Computed values

r2SCAN gives Y3Au2Ge4 in C2/m a density of states N(E) averaged over approximately E_F ± 0.2 eV of 0.366 states/eV per atom.

PBEsol gives the (0001) face of Fe2Ir3 in R-3m (10.6 Å film) a density of states N(E) averaged over approximately E_F ± 0.2 eV of 1.237 states/eV per atom, a spin polarization near E_F of 22.15 % and a maximum site-projected spin moment of 2.242 Bohr magnetons.

LDA gives the (100) surface of UFe2Si2 in I4/mmm (3.9 Å film) a density of states N(E) averaged over approximately E_F ± 0.2 eV of 0.718 states/eV per atom and a maximum site-projected spin moment of 0.000 Bohr magnetons.

PBEsol predicts that the (10-10) face of Co2Ga2Ge in P-3m1 (3.4 Å film) has a density of states N(E) averaged over approximately E_F ± 0.2 eV of 0.836 states/eV per atom.

PBEsol gives a (001) slab of ZrPdIn2 (about 10 Å thick (on the ordered crystal's own axes), with Tl for the outermost In) a density of states N(E) averaged over approximately E_F ± 0.2 eV of 0.585 states/eV per atom.

PBEsol gives a (100) slab of Ta4Cr (about 7 Å thick ({210} on the underlying cubic axes), with Nb for the outermost Ta) a density of states N(E) averaged over approximately E_F ± 0.2 eV of 1.246 states/eV per atom.

BLYP predicts that the (101) face of Ru2Ir3Zn in P4/mmm (13.1 Å film) has a density of states N(E) averaged over approximately E_F ± 0.2 eV of 0.951 states/eV per atom.

r2SCAN+SOC predicts that Ti3MoIr in Cmcm has a density of states N(E) averaged over approximately E_F ± 0.2 eV of 1.000 states/eV per atom.

PBEsol predicts that the (10-10) surface of SrNiCu2Ga4 in R-3m (5.9 Å film) has a density of states N(E) averaged over approximately E_F ± 0.2 eV of 0.413 states/eV per atom.

PBEsol predicts that Hf2PdSi2 in C2/m has a density of states N(E) averaged over approximately E_F ± 0.2 eV of 0.402 states/eV per atom.

PBEsol gives the (11-20) face of W2RuIr4Cu in P3m1 (4.1 Å film) a density of states N(E) averaged over approximately E_F ± 0.2 eV of 1.375 states/eV per atom.

HISS predicts that the (10-10) face of CoPt2 in P-62m (12.6 Å film) has a density of states N(E) averaged over approximately E_F ± 0.2 eV of 0.276 states/eV per atom, a spin polarization near E_F of -26.00 % and a maximum site-projected spin moment of 2.567 Bohr magnetons.

r2SCAN+rVV10+SOC gives the (11-20) surface of GaAlAs2 in P-3m1 (11.2 Å film) a density of states N(E) averaged over approximately E_F ± 0.2 eV of 0.324 states/eV per atom.

r2SCAN predicts that the (11-20) face of CaYS2 in P6_3/mmc (7.7 Å film) has a density of states N(E) averaged over approximately E_F ± 0.2 eV of 0.643 states/eV per atom.

PBEsol gives the (010) face of TiAl5 in C2/m (12.8 Å film) a density of states N(E) averaged over approximately E_F ± 0.2 eV of 0.587 states/eV per atom.

r2SCAN predicts that the (100) face of Zr5TiC6 in C2/m (13.8 Å film) has a density of states N(E) averaged over approximately E_F ± 0.2 eV of 0.126 states/eV per atom.